Simulation summary

V_O near the interface of amorphous HfO₂ deposited on monolayer WSe₂, interface 1, 2.0 Å into a-HfO₂, site CN = 3 (Hf), ε_F at VBM of ML-WSe₂, μ set by the O₂ molecule by r2SCAN+rVV10 (remark: one site in one model; the defect moves or rebonds away from this site; includes a wider rearrangement of the stack; a lower structure may be missing; not checked against measurements) -> E_form(q = +2) 3.83 eV
O(ads) on Mo(110) predosed with I to 6.2 atoms per nm², periodic surface cell of 1.12 square nanometres by RPBE//rev-vdW-DF2 (remark: the same calculation in rev-vdW-DF2 missed its lab check on clean surfaces) -> formation energy referenced to gas-phase H₂O and H₂ -0.92 eV, change in adsorption energy relative to the clean surface (positive = weaker binding) 0.49 eV
CCCH₂O* on Ir(100) by rev-vdW-DF2 (remark: this method missed its lab check) -> E_f [CH₄(g)/H₂O(g)/H₂(g) reference] 3.37 eV
atomic H adsorbed on Al/Ni-terminated NiAl(110) precovered with 1.2 iPr-amd per nm², 1.64 nm² cell, iPr-amd: N,N'-diisopropylacetamidinate by optB88-vdW//rev-vdW-DF2 (remark: the same calculation in rev-vdW-DF2 missed its lab check on clean surfaces) -> formation energy referenced to gas-phase H₂ -0.31 eV
V_Ga near the interface of SiO₂ on the polar faces of Al₀.₂₅Ga₀.₇₅N, 1.2 Å into the Al0.25Ga0.75N from interface 2, the N face, (000-1), of Al0.25Ga0.75N against SiO2, at a site bonded to 4 N, Fermi level at the VBM of Al0.25Ga0.75N, against α-Ga by DFT-r2SCAN (remark: one site in one model; includes a wider rearrangement of the stack; not converged with the cell's size; not checked against measurements) -> E_form(q = +2) 3.44 eV, E_form(q = +1) 4.79 eV, E_form(q = 0) 6.18 eV
CHCCHCH(O)CC adsorbed on Rh(100) by rev-vdW-DF2 (remark: this method missed its lab check) -> E_f [CH₄(g)/H₂O(g)/H₂(g) reference] 6.51 eV
Si monovacancy near the interface between HfO₂ and Si(001), 1.6 Å into the Si from interface 2, the lower (001) face of Si against HfO2, at a site bonded to 4 Si, Fermi level at the VBM of Si, against Si by HISS (remark: one site in one model; a nearby site is lower; a lower state of another sort isn't counted; includes a wider rearrangement of the stack; not converged with the cell's size; not checked against measurements) -> E_form(q = 0) 3.20 eV
interstitial H near the interface of orthorhombic HfO2(100) on amorphous SiO2, 2.8 Å into the amorphous SiO2 from interface 2, bonded to 1 O at charge +1, bonded to 1 Hf + 1 Si at charge -1, Fermi level at the VBM of orthorhombic HfO2, against H2 molecules by HISS (remark: one site in one model; not checked against measurements) -> E_form(q = 0) 2.26 eV